Compound	Symmetry	System	Functional	CRTA Seebeck coefficient α at an n-type carrier density of 10²⁰ cm⁻³ and 300 K [μV/K]	Thermopower at 300 K for hole doping of 10²⁰ cm⁻³ within the constant scattering time approximation [μV/K]
ZnCuAgSiTe₄	I4̄, #82	temperature: 300, doping: 20	a constant relaxation time in r2SCAN with spin-orbit coupling	-65	102
Pb₃Sr₅	I4/mcm, #140	temperature: 300, doping: 20	a constant relaxation time in r2SCAN with spin-orbit coupling	-18	-7
Ag3BiSe3	R3c	temperature: 300, doping: 20	a constant relaxation time in r2SCAN with spin-orbit coupling	-146	55
FeSbSe	P2₁/c, #14	temperature: 300, doping: 20	a constant relaxation time in r2SCAN with spin-orbit coupling	-336	274